With r²SCAN+rVV10, we obtain for Zn-substituted Ta(110) with 25% Zn in the first atomic layer (remark: the added element's arrangement is assumed) a surface d-band centre of Ta, referenced to the Fermi energy of 1.06 eV and a surface d-band centre of Zn, referenced to the Fermi energy of -6.97 eV.

Calculations on a pseudomorphic tantalum monolayer on tungsten (110) with r²SCAN+rVV10 (remark: the added element's arrangement is assumed) yield a surface d-band centre of Ta, referenced to the Fermi energy of 1.08 eV.